Calculated properties

compound & symmetry & system & functional & remark & result & experiment \\
\hline
magnesium selenate & Pnma, #62 & barium replacing magnesium (Ba$_{Mg}$), 1/8 substitution & r2SCAN+D3(BJ)-ATM & doubtful: the cell isn't fully relaxed & calculated widest gap in the density of states around E$_F$ 4.234 eV; calculated E$_{gap}$ (HOMO-LUMO) 4.234 eV & - \\
Pb$_5$CdSe$_3$Te$_3$ & P1, #1 & neutral cadmium on the tellurium site (Cd$_{Te}$) (next to 6 Pb), cell size N$_{atoms}$ = 24 & HISS+SOC & - & calculated widest gap in the density of states around E$_F$ 0.419 eV; calculated E$_{gap}$ (HOMO-LUMO) 0.000 eV & - \\
GeSiO4 & Pmmm & - & DD-RSH-CAM & - & calculated widest gap in the density of states around E$_F$ 7.182 eV; calculated E$_{gap}$ (HOMO-LUMO) 7.182 eV & - \\
IrRh2Al3 & P4/mmm & - & PBEsol & - & elastic stiffness constant C$_{33}$ 346.4 GPa; elastic stiffness constant C$_{44}$ 126.8 GPa; ν (Hill average) 0.284; longitudinal wave velocity of the polycrystalline aggregate 6.111 km s⁻¹; transverse elastic wave velocity in the polycrystal 3.359 km s⁻¹; Debye temperature from elastic constants 471.6 K & - \\
Ti$_4$AlC$_2$S(11$\bar{2}$0) slab & P$\bar{6}$m2, #187 & film thickness 4.7 Å & PBEsol & - & mean density of states in a window of roughly ±0.2 eV centred on E$_F$ 0.718 states/eV per atom & - \\
Hf$_4$C$_2$SbTe & P$\bar{6}$m2, #187 & silicon replacing carbon (Si$_{C}$), 1/8 substitution & optPBE-vdW & - & mean density of states in a window of roughly ±0.4 eV centred on E$_F$ 0.363 states/eV per atom & - \\
AuAgSn$_2$(001) slab & P2$_1$/m, #11 & film thickness 7.0 Å & r2SCAN & - & mean density of states in a window of roughly ±0.2 eV centred on E$_F$ 0.410 states/eV per atom & - \\
ordered Hg$_{0.25}$Zn$_{0.75}$Te & R3m, #160 & bismuth replacing tellurium (Bi$_{Te}$) (site 4 of 4), 1/16 substitution & LDA & doubtful: it includes the strain energy of another functional's geometry & ΔE$_{sub}$ 1.64 eV & - \\
Hf$_3$Zr$_2$CN$_4$ & R3m, #160 & neutral hafnium vacancy (V$_{Hf}$) (site 2 of 3), cell size N$_{atoms}$ = 30 & optB88-vdW & - & mean density of states in a window of roughly ±0.4 eV centred on E$_F$ 0.237 states/eV per atom & - \\
Cu$_2$P(111) slab & Fm$\bar{3}$m, #225 & film thickness 9.4 Å & LDA & - & workfunction 4.97 eV & - \\
Ba$_2$CaMgCd$_2$P$_2$As$_2$ & Cm, #8 & - & r2SCAN & - & transverse elastic wave velocity in the polycrystal 2.493 km s⁻¹; Debye temperature from elastic constants 276.7 K & - \\
LaPo & Fm-3m & - & TM & - & mean density of states in a window of roughly ±0.4 eV centred on E$_F$ 0.689 states/eV per atom & - \\
Ta3Rh & Pm-3n & neutral Rh vacancy, 32-atom cell, Rh-rich & r2SCAN & - & defect formation enthalpy ΔH$_f$ 5.40 eV & - \\
BeCdZn2S4 & R3m & neutral Cu interstitial, 32-atom cell & HSE06 & - & calculated widest gap in the density of states around E$_F$ 2.145 eV; calculated E$_{gap}$ (HOMO-LUMO) 0.000 eV & - \\
FeB-type zirconium monogermanide & - & aluminum replacing germanium (Al$_{Ge}$), 1/16 substitution & PBEsol & - & ΔE$_{sub}$ 0.55 eV & - \\
Nb$_4$AlC$_2$P & P$\bar{6}$m2, #187 & - & PBEsol & - & E$_{form}$ -0.74 eV atom⁻¹ & - \\
Au$_8$AgIn$_2$(001) slab & Immm, #71 & film thickness 11.8 Å & HSE06 & - & calculated band-gap energy 0.00 eV & - \\
α-zinc orthovanadate & - & bromine replacing oxygen (Br$_{O}$) (4-fold site), 1/16 substitution & PBEsol & - & lattice constant a 6.400 Å; unit-cell parameter b 11.71 Å; cell parameter along the c axis 8.308 Å; average of the 4 shortest interatomic distances from the doping site 2.586 Å; lattice volume change on a per-atom basis 8.543 % & - \\
VWPd$_4$ & P4/mmm, #123 & - & PBEsol & - & bulk modulus B 226 GPa & - \\
MgCdZnTe$_3$(010) slab & Cm, #8 & film thickness 8.9 Å & mBEEF & doubtful: it includes the strain energy of another functional's geometry & surface formation energy 0.27 J m⁻² & - \\
Nb2AlC MAX phase & P63/mmc & Hg substituting for Al, 1 in 8 & PET-OMat-S (machine-learned potential) & - & ΔE$_{sub}$ 1.04 eV & - \\
cadmium fluoride(110) slab & P4$_2$/mnm, #136 & film thickness 10.8 Å & BEEF-vdW & - & ionization potential (IP) 8.25 eV & CdF2 (Fm-3m): ionisation energy 11.7 eV (photoemission threshold, UPS) \\
Ca$_3$Al$_2$Si$_2$(010) slab & Immm, #71 & film thickness 8.9 Å & HSE06 & doubtful & mean density of states in a window of roughly ±0.2 eV centred on E$_F$ 0.419 states/eV per atom & - \\
Rb$_2$VF$_2$Cl$_4$ & C2/m, #12 & oxygen replacing chlorine (O$_{Cl}$) (site 1 of 2), 1/16 substitution & r2SCAN+D3(BJ)-ATM & doubtful: it includes the strain energy of another functional's geometry & ΔE$_{sub}$ -0.30 eV & - \\